compound; case; functional; remark; change in work function on coating (the step in the vacuum level, with no band bending) [eV]
bare monoclinic HfO2(-111); ordered monolayer of the phosphonic acid C12H11O3P (R-PO(OH)2 → RPO3H* + H*, R = biphenyl-4-yl, H* on a surface anion), 4.58 molecules per nm², 2 per cell; optB88-vdW on rev-vdW-DF2 geometries; "this kind of calculation missed its lab check; such changes were mostly too negative; a proton has passed between the heads, so the equation gives their average form"; -1.60